Computed values

Compound & Space group & Case & Functional & Remark & Result \\
\hline
KLiNb$_{2}$O$_{6}$ & R32 & - & DFT (PBE) & - & volume 12.3 Å³/atom \\
NaSrSn$_{2}$O$_{6}$ & Cmmm & on the lattice of NaSrNb2O6 & DFT (r2SCAN) & doubtful & density of states within about 0.2 eV of the Fermi level 0.572 states/eV per atom \\
InGaAlAs$_{3}$ & P3m1 & -3% biaxial strain in the (0001) plane & MACE-MPA-0 (machine-learned potential) & - & energy relative to the unstrained cell 19.96 meV/atom; mean in-plane stress, positive in tension -4.362 GPa \\
ordered Sb$_{2}$S$_{1.5}$Te$_{1.5}$ & - & 2D sheet & DFT (PBEsol) & doubtful & work function 4.96 eV \\
AgCuO$_{4}$ & Amm2 & - & DFT (PBEsol) & - & volume 10.4 Å³/atom \\
PdPtTe2 & P-3m1 & - & DFT (PBE) & without LO-TO splitting & highest zone-center phonon 150 cm-1 \\
Sr$_{2}$ZrSnO$_{6}$ & I4/m & +0.75% biaxial strain in the (001) plane & PET-MAD-S 1.6 (machine-learned potential) & - & volume 13.7 Å³/atom \\
cadmium(II) iodide (CdI$_{2}$) & - & 2D sheet & DFT (r2SCAN) & - & mean distance to the nearest neighbour 2.816 Å; height between the outermost atoms 3.496 Å; lattice constant a 4.417 Å; mean distance from the Cd site to its 4 nearest neighbours 2.816 Å \\